Simulation summary

## Ga1 Mn1 [R-3m], chromium incorporated on the manganese sublattice (site 1 of 3), 1 in every 13 substituted
GGA-PBEsol results
remark: doubtful
density of states within about 0.4 eV of the Fermi energy: 0.821 states/eV per atom
spin polarization near E_F: 10.70 %
M_tot per cell: 21.95 μ_B
maximum site-projected spin moment: 2.163 μ_B

## Al9 Nb1 Ti1 W1 [Cm]
TM results
density of states within about 0.4 eV of the Fermi energy: 0.262 states/eV per atom

## B2 YbZn [Pm-3m]
LDA results
density of states within about 0.4 eV of the Fermi energy: 0.525 states/eV per atom

## Al6 Co5 Cu1 [Cmmm], neutral vacant aluminum site (next to 6 Al, 6 Co and 2 Cu), cell size N_atoms = 36
r²SCAN results
remark: doubtful
density of states within about 0.4 eV of the Fermi energy: 0.357 states/eV per atom
spin polarization near E_F: 17.58 %
M_tot per cell: 3.86 μ_B
maximum site-projected spin moment: 0.877 μ_B

## Cr1 Mo1 P4 [Cm]
rMS-RPBEl results
density of states within about 0.4 eV of the Fermi energy: 0.279 states/eV per atom

## Ge2 Ni2 Pd1 [P1]
WC results
density of states within about 0.4 eV of the Fermi energy: 0.442 states/eV per atom

## BaIr [P63/mmc], neutral Ir vacancy, 32-atom cell
r²SCAN results
remark: doubtful
density of states within about 0.4 eV of the Fermi energy: 0.670 states/eV per atom

## C1 Hf1 Mo1 N1 [P31m], indium incorporated on the molybdenum sublattice (3-fold site), 1 in every 9 substituted
vdW-DF-cx results
density of states within about 0.4 eV of the Fermi energy: 0.332 states/eV per atom

## S8 Sn1 Ta2 W1 [P1]
SOGGA11 results
density of states within about 0.4 eV of the Fermi energy: 0.377 states/eV per atom

## Mo3ReS6Te2 [P1]
OFR2 results
density of states within about 0.4 eV of the Fermi energy: 0.251 states/eV per atom

## Au1 Ba2 Ga4 Pt3 [P-4m2], iridium incorporated on the platinum sublattice (4-fold site), 1 in every 12 substituted
r²SCAN+SOC results
density of states within about 0.4 eV of the Fermi energy: 0.522 states/eV per atom

## Ti5In3 [Cmmm], Sn substituting for In (next to 4 In and 8 Ti), 1 in 12
LDA results
density of states within about 0.4 eV of the Fermi energy: 1.266 states/eV per atom